First-principles data

With DD-PBE0 on HSE06 geometries, we obtain for the Pd<sub>Zr</sub> defect in m-ZrO<sub>2</sub> (charge -3, spin 1/2, about C1 symmetry, nucleus: Zr with 7 O at 2.06 to 2.32 Å, 2.93 Å from the atom with the most spin) (remark: hardly checked against measurements for such a metal; the isotropic part is numerically unsure by about 3 MHz; the isotropic part lacks core polarization) a ⁹¹Zr Fermi contact term A<sub>iso</sub> of 2.31 MHz.